Crystal & Method & Remark & Static dielectric constant ε_0 \\
\hline
non-crystalline Sn0.68In0.18W0.08Zn0.06O1.93 & DFT (r2SCAN) & a learned potential made the glass & 15.5 \\
non-crystalline Al0.57Hf0.37Ta0.06O1.745 & DFT (r2SCAN) & a learned potential made the glass & 14.2 \\